First-principles data

At the r²SCAN+rVV10 level, triclinic C<sub>28</sub>H<sub>18</sub>N<sub>6</sub>O<sub>10</sub>Zn<sub>2</sub> (space group P-1) shows an electron effective mass m* of 4.50 m0. At the r²SCAN+rVV10 level, tetragonal Sn<sub>2</sub>CaSb (space group P4/mmm) shows a n(Sn 5s) per atom summed over filled states of 1.7, a DOS-weighted average of E − E<sub>F</sub> over occupied Sn 5s states of -6.83 eV, a n(Sn 5p) per atom summed over filled states of 2.6, a DOS-weighted average of E − E<sub>F</sub> over occupied Sn 5p states of -3.09 eV, a n(Sb 5s) per atom summed over filled states of 1.8 and a DOS-weighted average of E − E<sub>F</sub> over occupied Sb 5s states of -9.26 eV. According to r²SCAN+U, monoclinic VNbO<sub>4</sub> (space group P2<sub>1</sub>/c) has a mean Nb Bader volume of 9.1 Å³, a mean V Bader volume of 7.9 Å³ and a mean O Bader volume of 12.2 Å³. According to DFT-r2SCAN, Sr2Cu3AuGa4 (space group P-4m2) has an unscreened plasma frequency of 5.44 eV, a √⟨v_F²⟩ of 7.18 ×10⁵ m/s, an interconnect figure of merit ρλ of 12.4 ×10⁻¹⁶ Ω m², a minimum unscreened plasma frequency of 3.93 eV, a ħω_p (max) of 6.05 eV and a product of resistivity and electron mean free path along the most favourable axis of 9.74 ×10⁻¹⁶ Ω m². According to r²SCAN+rVV10, Cs3OsN3 (space group P63/m) has an E<sub>form</sub> of -0.3 eV/atom. According to DFT-r2SCAN, tetragonal InAu<sub>4</sub>Ag<sub>3</sub> (space group I4/mmm) has a R(450 nm) of 60 %, a R(550 nm) of 77 %, a R(633 nm) of 83 % and a R(650 nm) of 85 %. According to DFT-r2SCAN, orthorhombic In<sub>4</sub>Pt<sub>4</sub>Ba<sub>3</sub> (space group Immm) has a N_5d(E<sub>F</sub>) of Ba in states/(eV·Ba atom) of 0.28, a N_5d(E<sub>F</sub>) of Pt in states/(eV·Pt atom) of 0.15, a N_5s(E<sub>F</sub>) of In in states/(eV·In atom) of 0.047 and a N_5p(E<sub>F</sub>) of In in states/(eV·In atom) of 0.48. At the r²SCAN + spin-orbit coupling level, SrMgO2 (space group Pnma) shows a valence-band spin splitting of 0.00 meV, a valence-band spin-splitting coefficient α of 0.00 eV Å, a magnitude of the conduction-band spin splitting of 0.00 meV and a spin-splitting strength α in the conduction band of 0.00 eV Å. At the DFT-r2SCAN level, Zr6NbBi2 (space group P-62m) shows an average volume per atom of 23 Å3/atom. At the r²SCAN+rVV10 level, monoclinic ScLiRbBr<sub>5</sub> (space group C2/c) shows an electron effective mass m* of 2.90 m0. According to DFT-HSE06, tetragonal AgBa<sub>2</sub>LiO<sub>4</sub> (space group P4/mmm) has a theoretical band gap E<sub>g</sub> of 2.2 eV. According to DFT-r2SCAN, Ta2NbC3 (space group Immm) has an elastic constant C<sub>44</sub> of 189 GPa, an elastic constant C<sub>55</sub> of 302 GPa and an elastic constant C<sub>66</sub> of 188 GPa.